Formula & Case & Functional & Surface relaxation Δz of the outer Ni atoms (relative to the slab center, outward positive) [angstrom] \\
\hline
Ni₂SiO₄ olivine(100) surface & outermost layer Ni, subsurface 2 O & r²SCAN+U & -0.38 \\